{"compound": "h-BN", "system": "(O_N + Si_B) complex, at the measured lattice, charge -1, spin 1/2, about C1 symmetry, nucleus: B with 3 N at 1.43 to 1.47 Å, 2.87 Å from the atom with the most spin", "method": "DD-PBE0 on HSE06 geometries", "remark": "this charge is never the stable one", "isotropic ¹¹B hyperfine coupling constant [MHz]": 7.42, "axial part b of the boron-11 hyperfine tensor (where A∥ = a + 2b) [MHz]": 0.78, "boron-11 quadrupole coupling constant (QCC) [MHz]": 3.66, "Voronoi spin population of the atom [electrons]": 0.005}